Simulation summary

At the r2SCAN+rVV10 level, the (010) monoclinic indium telluride chloride surface [P21/c, No. 14] (top layer Cl, then In) shows an outer atoms move out from slab middle (Cl) of 0.58 Å.

According to r2SCAN+rVV10, the (110) surface of AuSbTe [C2/c] (ending in AuTe over Sb) has an outer atoms move out from slab middle (Au) of -0.44 Å and an outer atoms move out from slab middle (Te) of 0.16 Å.